DFT results

Ti3V in Cmcm, (010) surface plane, 8.4 Å thick film
functional: GGA-PBEsol
surface energy: 1.98 J/m2

V3C in Pnma, (100) surface plane, 8.2 Å thick film
functional: SOGGA
remark: doubtful: it includes the strain energy of another functional's geometry
surface energy: 3.83 J/m2

TiNi3Al4 in I4/mmm, (100) surface plane, 7.7 Å thick film
functional: SevenNet-0 (machine-learned potential)
surface energy: 1.29 J/m2

Sc2InN3 in Pmmn, (010) surface, 6.8 Å film
functional: GGA-PBEsol
surface energy: 1.15 J/m2